Calculated properties

crystal & space group & system & theory & result \\
\hline
Zr$_{2}$InN & P6$_{3}$/mmc & +0.5% [0001] uniaxial strain & DFT-PBEsol & density of states within about 0.2 eV of the Fermi level 0.408 states/eV per atom; energy relative to the unstrained cell 0.235 meV/atom; uniaxial stress, positive in tension 0.858 GPa \\
MoCo$_{2}$NiSi$_{5}$ & Cm & +0.5% [001] uniaxial strain & OFR2 & density of states within about 0.2 eV of the Fermi level 0.128 states/eV per atom \\